zinc-blende gallium monophosphide, point defect Ga_P, charge +1, spin 3/2, about Td symmetry, nucleus: P with 4 Ga at 2.35 to 2.36 Å, 7.72 Å from the atom with the most spin, mean of 12 alike; DD-PBE0 on HSE06 geometries (remark: the ground state is unsure; the isotropic part lacks core polarization); isotropic ³¹P hyperfine coupling a: 6.72 MHz; axial ³¹P hyperfine coupling b (A∥ = a + 2b): 2.05 MHz